Relaxed structures from a DFT study of Hf on Ge's site at the 90° Shockley partial in Ge (Fd-3m)

They can include metastable forms and reference structures, such as a clean host or a free molecule. Learned potentials proposed many of the starting structures, and made any amorphous part.

The defect in the dipole's cell (Ge575Hf), relaxed in r2SCAN:
576
Lattice="19.6782 -19.7375 0.0104 21.9969 19.7375 -0.0297 0 0 16.0607" pbc="T T T"
Ge 20.496 -16.854 0.006
Ge 22.778 -16.014 0.008
Ge 22.69 -13.556 0.007
Ge 18.037 -12.744 0.006
Ge 24.97 -12.688 0.007
Ge 11 -10.309 0.006
Ge 18.016 -10.276 0.006
Ge 24.949 -10.245 0.007
Ge 20.341 -9.452 0.007
Ge 20.381 -6.989 0.011
Ge 27.277 -6.988 0.004
Ge 15.734 -6.166 0.002
Ge 22.707 -6.159 0.01
Ge 29.583 -6.197 0.026
Ge 8.614 -6.142 0.004
Ge 29.642 -3.755 0.047
Ge 36.351 -3.828 -0.013
Ge 15.841 -3.694 0.006
Ge 22.822 -3.7 0.014
Ge 3.832 -2.872 0.013
Ge 18.216 -2.885 0.009
Ge 25.153 -2.865 0.012
Ge 18.528 -0.432 0.017
Ge 25.43 -0.413 0.005
Ge 1.125 0.418 0.02
Ge 20.863 0.415 0.005
Ge 28.136 2.842 0.011
Ge 7.668 2.921 -0.006
Ge 21.148 2.868 0.011
Ge 14.354 3.016 0.02
Ge 30.546 3.599 0.038
Ge 23.491 3.705 0.013
Ge 16.659 3.756 0.009
Ge 30.618 6.095 0.015
Ge 16.72 6.191 0.009
Ge 23.604 6.166 0.006
Ge 32.973 6.916 -0.022
Ge 19.026 6.998 0.003
Ge 25.943 6.984 0.009
Ge 19.05 9.445 0.001
Ge 12.158 9.459 -0.013
Ge 25.979 9.452 -0.002
Ge 14.461 10.241 0.02
Ge 21.352 10.277 -0.008
Ge 28.311 10.268 0.004
Ge 14.442 12.671 0.046
Ge 21.321 12.733 -0.014
Ge 28.29 12.745 -0.01
Ge 16.732 13.48 -0.015
Ge 23.622 13.566 -0.017
Ge 23.528 16.026 -0.021
Ge 18.906 16.826 -0.025
Ge 31.947 -3.005 0.118
Ge 3.492 -0.41 0.073
Ge 7.947 0.452 0.07
Ge 13.926 0.638 0.28
Ge 32.359 -0.619 0.522
Ge 11.605 0.648 1.308
Ge 34.703 -0.618 1.658
Ge 11.038 3.001 1.843
Ge 12.201 -6.086 1.94
Ge 12.239 -3.579 1.874
Ge 8.712 7.071 1.939
Ge 17.022 -16.857 1.999
Ge 19.321 -16.017 2.01
Ge 19.224 -13.559 2.01
Ge 26.12 -13.522 1.999
Ge 14.49 -12.804 2.008
Ge 21.528 -12.732 2.011
Ge 14.497 -10.305 2.004
Ge 21.501 -10.274 2.012
Ge 28.377 -10.244 1.986
Ge 16.837 -9.468 2.017
Ge 30.692 -9.495 2.006
Ge 9.835 -9.44 2.017
Ge 23.805 -9.436 2.016
Ge 30.69 -7.077 2.015
Ge 16.879 -6.988 2.022
Ge 23.839 -6.985 2.018
Ge 9.847 -6.928 2.006
Ge 19.226 -6.173 2.021
Ge 26.149 -6.164 2.012
Ge 5.037 -3.681 2.027
Ge 19.338 -3.706 2.029
Ge 26.246 -3.711 2.021
Ge 35.212 -2.998 1.977
Ge 21.688 -2.875 2.022
Ge 7.359 -2.822 2.039
Ge 14.686 -2.82 1.991
Ge 21.94 -0.418 2.029
Ge 28.755 -0.435 2.025
Ge 17.498 0.414 2.048
Ge 24.29 0.421 2.007
Ge 39.35 0.418 1.952
Ge 4.257 2.891 2.01
Ge 17.718 2.869 2.02
Ge 24.628 2.872 2.024
Ge 34.14 3.514 1.982
Ge 20.037 3.699 2.021
Ge 27.009 3.679 2.032
Ge 6.503 3.773 1.979
Ge 13.268 3.895 2.001
Ge 34.144 6.04 1.978
Ge 20.144 6.156 2.011
Ge 27.107 6.151 2.017
Ge 13.295 6.301 2.012
Ge 29.472 6.936 2.038
Ge 15.608 7.024 2.016
Ge 22.462 6.994 2.011
Ge 15.614 9.45 2.022
Ge 29.5 9.437 2.012
Ge 22.5 9.455 2.004
Ge 17.908 10.265 2.009
Ge 24.819 10.286 2.002
Ge 17.876 12.707 2.004
Ge 24.798 12.752 1.995
Ge 20.158 13.551 1.992
Ge 27.117 13.588 1.996
Ge 20.064 16.003 1.981
Ge 22.337 16.849 1.983
Ge 22.004 19.31 1.982
Ge 32.979 -6.289 2.087
Ge 32.964 -3.867 2.134
Ge 28.556 -2.903 2.051
Ge 15.181 -0.388 2.09
Ge 4.663 0.439 2.082
Ge 31.676 2.739 2.082
Ge 7.08 -0.352 2.194
Ge 31.074 0.321 2.373
Ge 11.744 -0.357 3.611
Ge 35.748 0.348 3.767
Ge 11.137 -2.766 3.91
Ge 38.165 -0.443 3.902
Ge 9.881 3.857 3.863
Ge 9.868 6.28 3.923
Ge 20.499 -16.849 4.019
Ge 22.78 -16.008 4.025
Ge 15.718 -13.586 4.01
Ge 22.683 -13.557 4.02
Ge 18.04 -12.752 4.017
Ge 24.972 -12.725 4.017
Ge 11.004 -10.305 4.02
Ge 18.02 -10.285 4.019
Ge 24.937 -10.281 4.018
Ge 20.343 -9.461 4.021
Ge 27.231 -9.463 4.002
Ge 13.333 -9.432 4.004
Ge 20.382 -6.998 4.024
Ge 27.237 -7.035 4.017
Ge 13.355 -6.926 3.984
Ge 29.547 -6.303 4.018
Ge 22.702 -6.165 4.025
Ge 8.686 -6.053 4.025
Ge 15.719 -6.134 4.028
Ge 29.573 -3.897 4.034
Ge 36.334 -3.764 4.011
Ge 15.797 -3.652 4.039
Ge 22.812 -3.708 4.028
Ge 8.675 -3.531 4.019
Ge 3.804 -2.88 4.023
Ge 18.194 -2.869 4.04
Ge 25.134 -2.881 4.027
Ge 3.464 -0.418 4.028
Ge 25.345 -0.423 4.029
Ge 1.132 0.427 3.997
Ge 27.657 0.385 4.015
Ge 35.473 2.818 3.956
Ge 14.289 2.905 3.986
Ge 21.154 2.869 4.031
Ge 7.615 3.02 4.014
Ge 16.605 3.696 4.021
Ge 23.496 3.707 4.029
Ge 37.795 3.681 3.973
Ge 16.7 6.146 4.017
Ge 23.612 6.173 4.018
Ge 32.989 6.92 3.999
Ge 19.007 6.972 4.017
Ge 25.952 6.999 4.017
Ge 12.157 7.07 4.017
Ge 19.041 9.423 4.009
Ge 12.154 9.488 4.024
Ge 25.997 9.474 4.008
Ge 14.469 10.235 4.034
Ge 21.341 10.268 4.009
Ge 28.335 10.31 4.007
Ge 21.313 12.725 3.999
Ge 28.338 12.803 3.999
Ge 16.721 13.526 4.007
Ge 23.612 13.558 3.998
Ge 23.51 16.015 3.989
Ge 18.904 16.847 3.978
Ge 18.495 -0.415 4.106
Ge 14.039 0.442 4.071
Ge 20.86 0.414 4.069
Ge 28.146 2.82 4.054
Ge 30.593 3.571 4.121
Ge 30.634 6.08 4.067
Ge 14.456 12.658 4.059
Ge 31.807 -3.013 4.156
Ge 8.047 0.632 4.296
Ge 31.238 -0.66 4.684
Ge 10.357 0.641 5.341
Ge 28.943 -0.636 5.804
Ge 34.915 -0.457 5.904
Ge 39.327 0.407 5.922
Ge 10.915 2.983 5.871
Ge 17.005 -16.865 6.017
Ge 19.31 -16.029 6.027
Ge 19.216 -13.568 6.029
Ge 26.117 -13.507 6.04
Ge 14.548 -12.742 6.019
Ge 21.522 -12.741 6.031
Ge 14.527 -10.263 6.01
Ge 21.492 -10.284 6.032
Ge 28.384 -10.255 6.005
Ge 23.796 -9.454 6.027
Ge 30.685 -9.461 6.039
Ge 9.837 -9.441 6.029
Ge 16.861 -9.448 6.025
Ge 16.897 -6.978 6.025
Ge 23.823 -7.006 6.034
Ge 30.684 -7.039 6.047
Ge 9.847 -6.936 6.029
Ge 19.241 -6.167 6.032
Ge 26.129 -6.198 6.027
Ge 12.197 -6.091 6.008
Ge 26.197 -3.761 6.039
Ge 5.019 -3.702 6.019
Ge 19.355 -3.706 6.036
Ge 12.228 -3.588 5.986
Ge 28.502 -3.017 6.024
Ge 21.705 -2.873 6.041
Ge 35.178 -2.927 6.004
Ge 7.322 -2.819 6.015
Ge 4.26 2.903 6.023
Ge 17.7 2.865 6.037
Ge 24.63 2.879 6.039
Ge 13.227 3.74 6.002
Ge 20.029 3.691 6.034
Ge 27 3.695 6.039
Ge 34.303 3.664 6.003
Ge 6.512 3.796 6.042
Ge 34.225 6.142 6.002
Ge 13.262 6.186 6.01
Ge 20.14 6.151 6.025
Ge 27.103 6.165 6.028
Ge 8.727 7.05 5.959
Ge 15.576 6.967 6.021
Ge 22.46 6.986 6.024
Ge 29.455 6.979 6.034
Ge 15.603 9.401 6.025
Ge 22.498 9.447 6.015
Ge 29.493 9.465 6.018
Ge 17.898 10.241 6.011
Ge 24.817 10.276 6.015
Ge 17.877 12.686 5.996
Ge 24.791 12.741 6.004
Ge 20.155 13.553 6.001
Ge 27.108 13.572 6.003
Ge 20.068 16.012 5.987
Ge 22.345 16.855 5.994
Ge 22.024 19.319 5.97
Ge 32.987 -6.276 6.07
Ge 32.961 -3.852 6.115
Ge 14.642 -2.818 6.073
Ge 6.801 -0.381 6.123
Ge 21.995 -0.42 6.063
Ge 4.496 0.436 6.058
Ge 17.325 0.422 6.117
Ge 24.33 0.425 6.061
Ge 31.979 2.805 6.107
Ge 14.897 -0.35 6.214
Ge 32.648 0.391 6.355
Ge 10.226 -0.389 7.62
Ge 10.856 -2.801 7.916
Ge 27.992 0.353 7.927
Ge 36.028 0.391 7.898
Ge 9.883 3.843 7.913
Ge 20.493 -16.853 8.038
Ge 22.776 -16.015 8.041
Ge 15.728 -13.565 8.035
Ge 22.689 -13.556 8.039
Ge 18.048 -12.737 8.04
Ge 24.969 -12.689 8.039
Ge 11.009 -10.291 8.04
Ge 18.023 -10.268 8.039
Ge 24.948 -10.246 8.039
Ge 13.347 -9.452 8.02
Ge 20.347 -9.447 8.041
Ge 27.25 -9.428 8.015
Ge 13.384 -6.964 8
Ge 20.386 -6.984 8.046
Ge 27.275 -6.987 8.035
Ge 15.74 -6.159 8.036
Ge 22.713 -6.157 8.046
Ge 8.615 -6.141 8.034
Ge 36.349 -3.808 7.975
Ge 8.532 -3.664 8.025
Ge 15.846 -3.69 8.04
Ge 3.833 -2.871 8.042
Ge 18.222 -2.88 8.046
Ge 25.162 -2.865 8.049
Ge 25.556 -0.421 8.003
Ge 38.332 -0.445 7.973
Ge 1.125 0.418 8.046
Ge 28.208 2.827 8.002
Ge 35.508 2.832 8.023
Ge 7.665 2.921 8.024
Ge 21.151 2.867 8.044
Ge 30.61 3.623 8.028
Ge 23.494 3.703 8.045
Ge 37.818 3.704 8.013
Ge 16.655 3.757 8.04
Ge 30.642 6.116 8.02
Ge 16.718 6.191 8.037
Ge 23.605 6.165 8.035
Ge 9.859 6.265 7.969
Ge 32.996 6.941 8.008
Ge 12.158 7.039 8.013
Ge 19.023 6.998 8.029
Ge 25.943 6.984 8.035
Ge 19.05 9.444 8.022
Ge 12.155 9.461 8.022
Ge 25.979 9.452 8.025
Ge 14.471 10.212 8.029
Ge 21.351 10.279 8.019
Ge 28.31 10.275 8.027
Ge 14.46 12.631 8.037
Ge 21.321 12.735 8.009
Ge 28.289 12.75 8.016
Ge 16.733 13.49 7.998
Ge 23.622 13.569 8.012
Ge 23.529 16.028 8.004
Ge 18.912 16.826 7.994
Ge 29.585 -6.193 8.055
Ge 22.827 -3.694 8.054
Ge 29.631 -3.748 8.066
Ge 3.492 -0.409 8.102
Ge 18.541 -0.429 8.06
Ge 20.883 0.413 8.057
Ge 7.945 0.452 8.099
Ge 14.351 3.016 8.051
Ge 31.95 -3.013 8.171
Ge 13.921 0.638 8.311
Ge 32.405 -0.626 8.621
Ge 11.6 0.648 9.338
Ge 34.771 -0.678 9.71
Ge 12.239 -3.577 9.906
Ge 11.036 3 9.873
Ge 17.029 -16.857 10.044
Ge 19.328 -16.015 10.05
Ge 19.227 -13.557 10.046
Ge 26.119 -13.522 10.032
Ge 14.499 -12.793 10.041
Ge 21.532 -12.727 10.046
Ge 14.503 -10.296 10.038
Ge 21.507 -10.269 10.046
Ge 28.375 -10.245 10.019
Ge 16.843 -9.462 10.05
Ge 30.684 -9.488 10.043
Ge 9.837 -9.435 10.049
Ge 23.812 -9.428 10.049
Ge 9.847 -6.925 10.038
Ge 12.201 -6.083 9.972
Ge 26.166 -6.147 10.048
Ge 35.243 -3.076 10.013
Ge 14.685 -2.819 10.023
Ge 24.412 0.41 10.035
Ge 39.376 0.42 9.99
Ge 4.258 2.89 10.041
Ge 24.657 2.868 10.038
Ge 34.155 3.542 10.016
Ge 20.037 3.703 10.049
Ge 27.039 3.659 10.029
Ge 6.502 3.773 10.01
Ge 13.265 3.895 10.031
Ge 27.119 6.14 10.028
Ge 34.155 6.062 10.016
Ge 20.143 6.16 10.039
Ge 13.294 6.3 10.043
Ge 15.607 7.022 10.045
Ge 22.461 6.995 10.039
Ge 29.475 6.951 10.042
Ge 8.711 7.071 9.972
Ge 15.614 9.447 10.049
Ge 29.499 9.447 10.029
Ge 22.499 9.457 10.032
Ge 17.909 10.259 10.028
Ge 24.819 10.285 10.03
Ge 17.88 12.698 10.015
Ge 24.796 12.751 10.024
Ge 20.161 13.543 10.018
Ge 27.116 13.586 10.026
Ge 20.071 15.993 9.997
Ge 22.342 16.847 10.009
Ge 22.023 19.308 10.018
Ge 30.685 -7.067 10.053
Ge 16.885 -6.982 10.056
Ge 23.853 -6.974 10.053
Ge 33.004 -6.382 10.075
Ge 19.233 -6.167 10.056
Ge 33.007 -3.99 10.123
Ge 5.035 -3.683 10.057
Ge 19.349 -3.7 10.065
Ge 26.271 -3.69 10.061
Ge 21.705 -2.869 10.062
Ge 28.592 -2.876 10.083
Ge 7.358 -2.823 10.07
Ge 15.178 -0.387 10.121
Ge 22.017 -0.417 10.059
Ge 28.885 -0.42 10.083
Ge 4.664 0.439 10.112
Ge 17.493 0.419 10.079
Ge 31.694 2.813 10.089
Ge 17.716 2.875 10.052
Ge 7.08 -0.352 10.224
Ge 31.175 0.411 10.451
Ge 11.74 -0.357 11.642
Ge 11.134 -2.766 11.941
Ge 38.225 -0.477 11.942
Ge 35.83 0.313 11.858
Ge 9.881 3.856 11.894
Ge 15.706 -13.599 12.046
Ge 24.981 -12.711 12.049
Ge 13.331 -9.432 12.036
Ge 27.249 -9.432 12.036
Ge 13.355 -6.926 12.015
Ge 36.374 -3.83 12.04
Ge 1.146 0.428 12.031
Ge 35.441 2.785 12.007
Ge 14.289 2.905 12.015
Ge 7.615 3.019 12.044
Ge 23.509 3.703 12.044
Ge 37.778 3.665 12.014
Ge 23.617 6.17 12.041
Ge 9.868 6.278 11.954
Ge 32.981 6.924 12.031
Ge 19.007 6.976 12.046
Ge 25.96 6.989 12.035
Ge 12.156 7.069 12.048
Ge 19.038 9.426 12.038
Ge 25.998 9.467 12.032
Ge 21.34 10.266 12.04
Ge 28.337 10.303 12.036
Ge 21.311 12.722 12.031
Ge 28.338 12.798 12.029
Ge 16.735 13.477 12.032
Ge 23.611 13.554 12.029
Ge 23.508 16.011 12.02
Ge 18.926 16.811 12.008
Ge 20.508 -16.846 12.054
Ge 22.788 -16.001 12.058
Ge 22.692 -13.548 12.053
Ge 18.033 -12.759 12.052
Ge 11.004 -10.303 12.053
Ge 18.018 -10.289 12.052
Ge 24.954 -10.261 12.051
Ge 20.344 -9.459 12.053
Ge 20.391 -6.995 12.057
Ge 27.275 -6.992 12.053
Ge 22.716 -6.154 12.059
Ge 29.583 -6.221 12.063
Ge 8.684 -6.053 12.057
Ge 15.718 -6.133 12.059
Ge 29.635 -3.787 12.084
Ge 15.797 -3.651 12.069
Ge 22.84 -3.696 12.065
Ge 8.673 -3.532 12.05
Ge 31.923 -3.028 12.097
Ge 3.802 -2.884 12.055
Ge 18.193 -2.866 12.068
Ge 25.172 -2.856 12.071
Hf 33.025 -0.648 12.072
Ge 3.473 -0.42 12.062
Ge 18.506 -0.413 12.125
Ge 25.475 -0.406 12.088
Ge 14.034 0.443 12.099
Ge 20.878 0.416 12.078
Ge 27.841 0.402 12.124
Ge 21.162 2.871 12.053
Ge 28.159 2.856 12.074
Ge 30.562 3.645 12.12
Ge 16.603 3.704 12.053
Ge 30.62 6.126 12.077
Ge 16.697 6.156 12.052
Ge 12.153 9.487 12.054
Ge 14.472 10.224 12.068
Ge 14.458 12.64 12.092
Ge 8.047 0.631 12.328
Ge 10.356 0.641 13.373
Ge 10.916 2.983 13.902
Ge 17.005 -16.869 14.05
Ge 14.498 -12.795 14.05
Ge 14.502 -10.3 14.039
Ge 28.387 -10.253 14.035
Ge 12.194 -6.093 14.039
Ge 12.225 -3.589 14.016
Ge 35.253 -2.995 14.033
Ge 7.32 -2.82 14.046
Ge 34.816 -0.556 14.014
Ge 39.346 0.405 13.964
Ge 34.16 3.534 14.04
Ge 13.228 3.739 14.032
Ge 34.162 6.053 14.031
Ge 13.263 6.185 14.04
Ge 8.729 7.051 13.988
Ge 22.499 9.445 14.045
Ge 17.899 10.233 14.049
Ge 24.819 10.27 14.043
Ge 17.878 12.674 14.04
Ge 24.791 12.736 14.035
Ge 20.155 13.544 14.038
Ge 27.108 13.566 14.036
Ge 20.07 16.001 14.034
Ge 22.345 16.85 14.029
Ge 22.036 19.316 14.002
Ge 19.311 -16.027 14.058
Ge 19.219 -13.565 14.06
Ge 26.12 -13.505 14.07
Ge 21.527 -12.733 14.061
Ge 21.503 -10.272 14.062
Ge 16.842 -9.469 14.054
Ge 30.685 -9.457 14.066
Ge 9.833 -9.444 14.061
Ge 23.811 -9.432 14.057
Ge 16.887 -6.993 14.054
Ge 23.854 -6.975 14.065
Ge 30.688 -7.035 14.08
Ge 9.845 -6.937 14.06
Ge 32.99 -6.285 14.108
Ge 19.233 -6.175 14.059
Ge 26.168 -6.143 14.061
Ge 33 -3.867 14.13
Ge 5.018 -3.706 14.052
Ge 19.352 -3.712 14.061
Ge 26.287 -3.687 14.073
Ge 21.702 -2.873 14.065
Ge 28.612 -2.863 14.093
Ge 14.639 -2.818 14.102
Ge 21.992 -0.419 14.074
Ge 29.079 -0.43 14.11
Ge 4.499 0.436 14.092
Ge 17.324 0.423 14.134
Ge 24.325 0.429 14.067
Ge 31.752 2.721 14.112
Ge 4.265 2.904 14.055
Ge 17.703 2.867 14.064
Ge 24.626 2.882 14.065
Ge 20.034 3.693 14.058
Ge 26.992 3.702 14.067
Ge 6.515 3.797 14.072
Ge 20.141 6.154 14.054
Ge 27.098 6.169 14.058
Ge 15.574 6.977 14.061
Ge 22.464 6.983 14.051
Ge 29.452 6.975 14.075
Ge 15.597 9.414 14.074
Ge 29.49 9.46 14.054
Ge 6.802 -0.383 14.157
Ge 14.897 -0.35 14.238
Ge 31.602 0.21 14.235
Ge 10.228 -0.389 15.652
Ge 10.856 -2.802 15.946
Ge 35.991 0.375 15.922
Ge 9.885 3.843 15.944
Ge 13.337 -9.465 16.049
Ge 27.25 -9.428 16.043
Ge 13.379 -6.973 16.028
Ge 38.307 -0.448 15.987
Ge 27.791 0.391 16.024
Ge 35.473 2.805 16.028
Ge 37.788 3.692 16.032
Ge 9.861 6.266 15.998
Ge 12.16 7.037 16.041
Ge 15.714 -13.578 16.06
Ge 8.532 -3.665 16.055
